Simulation summary

Mg3SeS2 [Immm, #71], point defect N_Se | r²SCAN with HSE06 band edges (remark: further charges may be stable) | zero phonon line (electron capture at charge 0): 2.62 eV | relaxation energy (electron capture at charge 0): 1.09 eV | mean phonon energy (electron capture at charge 0): 33 meV | lower bound on the Huang Rhys factor (electron capture at charge 0): 33.1 | classical barrier to nonradiative capture (electron capture at charge 0): 0.54 eV | emission peak if radiative (electron capture at charge 0): 1.53 eV